When Hf4ZnP [No. 97] is calculated with r2SCAN meta-GGA, the absorptive part ε_2 of the interband dielectric function averaged from 800 to 2500 nm is 34.

We ran r2SCAN meta-GGA on Fe2Ir [No. 63] and found that its absorptive part ε_2 of the interband dielectric function averaged from 800 to 2500 nm is 33.